First-principles data

1. Ga4HgSb4Se [Cm, monoclinic], point defect Sn_Sb (site 4 of 4), site fraction 1/12: DFT-HSE06 calculated max. energy gap near EF 0.251 eV, calculated E_LUMO − E_HOMO 0.000 eV
2. Ga7InN8 [Pm, monoclinic], point defect Al_Ga (site 2 of 7), site fraction 1/14: PBEsol+D3(BJ) calculated max. energy gap near EF 1.433 eV, calculated E_LUMO − E_HOMO 1.433 eV
3. CsTlBr2 [R-3m], neutral Cs vacancy, 28-atom cell: DFT-HSE06 (remark: doubtful: the k-mesh, or the interpolation on it, may be too coarse) calculated max. energy gap near EF 3.778 eV
4. Rb2NaAsF6 [Fm-3m]: HISS calculated max. energy gap near EF 6.686 eV, calculated E_LUMO − E_HOMO 6.686 eV
5. Ag2S6Sc2Sn [C2/m, monoclinic], point defect S_Ag^{0}, 33-site supercell: DFT (LDA) calculated max. energy gap near EF 0.467 eV, calculated E_LUMO − E_HOMO 0.000 eV
6. Al4Ga2N3P3 [P3m1, trigonal]: r2SCANh+SOC calculated max. energy gap near EF 0.303 eV, calculated E_LUMO − E_HOMO 0.303 eV
7. tetragonal BaO3Ti [P4mm, tetragonal], point defect v_Ti^{0}, 40-site supercell: DFT-HSE06 calculated max. energy gap near EF 2.356 eV, calculated E_LUMO − E_HOMO 0.000 eV, total magnetization of the cell 4 Bohr magnetons, largest atomic spin magnetic moment 0.571 Bohr magnetons; vs measured: undoped BaO3Ti (perovskite, P4mm): band gap = 3.22 eV
8. tavorite-type FFeLiO4S: r2SCAN+rVV10 calculated max. energy gap near EF 1.805 eV, calculated E_LUMO − E_HOMO 1.136 eV
9. Br2HgO2Sr2 [C2/m, monoclinic]: MS-PBEl calculated max. energy gap near EF 3.824 eV, calculated E_LUMO − E_HOMO 3.824 eV
10. CuC2N3 [Cmcm]: DD-r2SCANH calculated max. energy gap near EF 4.228 eV, calculated E_LUMO − E_HOMO 4.228 eV
11. AgCNO [P2_1/m, monoclinic], point defect Se_Ag, site fraction 1/8: DFT-HSE06 calculated max. energy gap near EF 2.444 eV, calculated E_LUMO − E_HOMO 0.963 eV, total magnetization of the cell 1 Bohr magnetons, largest atomic spin magnetic moment 0.479 Bohr magnetons
12. spinel Ga2O4Zn [Fd-3m, cubic], point defect Re_Ga, 25% Re substitution: DFT-HSE06 calculated max. energy gap near EF 2.322 eV, calculated E_LUMO − E_HOMO 0.341 eV, total magnetization of the cell 2 Bohr magnetons, largest atomic spin magnetic moment 1.846 Bohr magnetons
13. AlGaSb2 [Pmm2, orthorhombic], point defect v_Al^{0} (site 1 of 3), 24-site supercell: DFT-r2SCAN calculated max. energy gap near EF 0.628 eV, calculated E_LUMO − E_HOMO 0.000 eV
14. Ca4Mg3H14 [P31m], neutral Ca vacancy (site 2 of 2), 63-atom cell: rSCAN calculated max. energy gap near EF 3.527 eV, calculated E_LUMO − E_HOMO 0.000 eV
15. AgCuHgSe4Si [I-4, tetragonal], point defect Au_Hg, site fraction 1/4: DFT-HSE06 calculated max. energy gap near EF 0.625 eV, calculated E_LUMO − E_HOMO 0.000 eV
16. CoNa2O4Sn [P2/m, monoclinic], point defect Bi_Sn, site fraction 1/4: DFT-PBEsol (remark: doubtful) calculated max. energy gap near EF 0.682 eV